First-principles data

Tl2Mg3(CN2)4 (C2/m) by r2SCAN+rVV10 -> density 4.66 g/cm³, E$_{hull}$ (compound itself excluded from the hull) 38 meV/atom, E$_{coh}$ 5.20 eV atom⁻¹
CuHgSbSe$_{3}$ (Cmc2$_{1}$, No. 36) by r²SCAN -> density 6.49 g/cm³, E$_{hull}$ (compound itself excluded from the hull) 64 meV/atom, E$_{coh}$ 2.60 eV atom⁻¹